Computed values

β-Si3N4(0001) with 6.0 NH2 and 6.0 NH per nm², etch step (*N)2(*NH)SiH + HF(g) + H2O(g) → (*N)2SiHF···*NH2 + H2O(g) (HF adding across the Si-N back bond (to *NH), with H2O as the proton's relay), 1.50 nm² cell / transition-state theory on HSE06-D3(BJ)//r²SCAN+rVV10 (remark: r2SCAN+rVV10 missed its lab check on barriers; the products lie above the transition state) / log10 of the rate constant of crossing the barrier in s⁻¹ (from the adsorbed state, 25 °C): -5.4 / log10 of the rate constant of crossing the barrier in s⁻¹ (from the adsorbed state, 250 °C): 2.2 / log10 of the rate constant of crossing the barrier in s⁻¹ (from the adsorbed state, 600 °C): 6.2
otherwise H-passivated Si(001)-(2 × 1) surface, reaction CH3* + H* → CH4(g) (recombinative desorption) at facing atoms of two dimer rows (Si-CH3 and Ge-H), 2.36 nm² cell / transition-state theory on HSE06-D3(BJ)//r²SCAN+rVV10 with a ωB97M-V cluster correction (remark: r2SCAN+rVV10 missed its lab check on barriers) / log10 of the rate constant of crossing the barrier in s⁻¹ (400 °C): -12.2 / log10 of the rate constant of crossing the barrier in s⁻¹ (600 °C): -6.5 / log10 of the rate constant of crossing the barrier in s⁻¹ (800 °C): -2.9 / log10 of the rate constant of crossing the barrier in s⁻¹ (1000 °C): -0.4
α-cristobalite SiO2(101) with 4.9 single silanols per nm², etch step (*O)SiF3 + HF(g) + NH3(g) → *OH + NH3(g) + SiF4(g) (HF breaking the last Si-O back bond, with NH3 as the proton's relay; once the site has reacted with 2 HF), 1.63 nm² cell / transition-state theory on rev-vdW-DF2//r²SCAN+rVV10 (remark: r2SCAN+rVV10 missed its lab check on barriers; a higher saddle may lie on the way; a lower path may exist; the products lie above the transition state) / log10 of the rate constant of crossing the barrier in s⁻¹ (from the adsorbed state, 25 °C): -2.6 / log10 of the rate constant of crossing the barrier in s⁻¹ (from the adsorbed state, 250 °C): 4.2 / log10 of the rate constant of crossing the barrier in s⁻¹ (from the adsorbed state, 600 °C): 7.8
hydroxylated monoclinic HfO2(-111) with 2.3 terminal and 2.3 bridging OH/nm², reaction O-H* + Sb(OEt)3 → O-Sb(OEt)2* + EtOH (first ligand exchange), 1.31 nm² cell / transition-state theory on ωB97M-V//r²SCAN+rVV10 (remark: r2SCAN+rVV10 missed its lab check on barriers; crowded by its periodic images; other bonds change too; the products lie above the transition state; the saddle may be that of another motion) / log10 of the rate constant of crossing the barrier in s⁻¹ (from the adsorbed state, 100 °C): 7.0 / log10 of the rate constant of crossing the barrier in s⁻¹ (from the adsorbed state, 200 °C): 8.4 / log10 of the rate constant of crossing the barrier in s⁻¹ (from the adsorbed state, 300 °C): 9.3 / log10 of the rate constant of crossing the barrier in s⁻¹ (from the adsorbed state, 400 °C): 10.0
hydrogen-passivated germanium (110) surface outside the reaction site, reaction Ga(C2H5)3(g) → Ga(C2H5)2* + C2H5* (dissociative adsorption) at two bonded surface atoms (bare Ge and bare Ge), 1.36 nm² cell / transition-state theory on HSE06-D3(BJ)//r²SCAN+rVV10 (remark: r2SCAN+rVV10 missed its lab check on barriers; a lower path may exist) / log10 of the rate constant of crossing the barrier in s⁻¹ (from the adsorbed state, 300 °C): 11.2 / log10 of the rate constant of crossing the barrier in s⁻¹ (from the adsorbed state, 400 °C): 11.4 / log10 of the rate constant of crossing the barrier in s⁻¹ (from the adsorbed state, 500 °C): 11.5
Si(100)-(2×1):H (one H per dimer atom), reaction Si-H* + InCp → Si-In* + CpH (ligand exchange on a hydrogen-ended surface), 1.18 nm² cell / transition-state theory on rev-vdW-DF2//r²SCAN+rVV10 (remark: not checked against measurements) / log10 of the rate constant of crossing the barrier in s⁻¹ (from the adsorbed state, 300 °C): 3.7 / log10 of the rate constant of crossing the barrier in s⁻¹ (from the adsorbed state, 400 °C): 5.1
unmodified α-Al2O3(0001) surface, ligand transfer O* + TiF4 → O-TiF3* + F*, which hands F to a top Al atom (originally bonded to 3 O), 1.37 nm² cell / transition-state theory on rev-vdW-DF2//r²SCAN+rVV10 (remark: not checked against measurements; a higher saddle may lie on the way) / log10 of the rate constant of crossing the barrier in s⁻¹ (from the adsorbed state, 150 °C): 12.0
bare InAs(110), reaction SiH3(NiPr2) → SiH3* + NiPr2* (dissociative adsorption), 1.57 nm² cell / transition-state theory on r²SCAN+rVV10 (remark: this method missed its lab check on barriers; a lower path may exist) / log10 of the rate constant of crossing the barrier in s⁻¹ (from the adsorbed state, 100 °C): -6.4 / log10 of the rate constant of crossing the barrier in s⁻¹ (from the adsorbed state, 200 °C): -2.4 / log10 of the rate constant of crossing the barrier in s⁻¹ (from the adsorbed state, 300 °C): 0.1 / log10 of the rate constant of crossing the barrier in s⁻¹ (from the adsorbed state, 400 °C): 1.9